Compound & Symmetry & Method & Result \\
\hline
Sc$_7$B$_8$O$_3$ & P$\bar{3}$m1, trigonal & r2SCAN meta-GGA & formation energy from the elements -1.7 eV per atom \\
Y$_2$CrO$_6$ & P4$_2$/nnm, tetragonal & r2SCAN meta-GGA & shear modulus of elasticity 24.7 GPa; elastic modulus (E) 69.9 GPa \\
ZnAl$_2$SnAs$_4$ & I$\bar{4}$2m, tetragonal & HSE06 hybrid DFT & computed smallest direct gap 1.62 eV; computed band gap with SOC 1.51 eV \\
Hf$_4$NH$_5$ & R3m, rhombohedral & r2SCAN meta-GGA & formation energy from the elements -0.8 eV per atom \\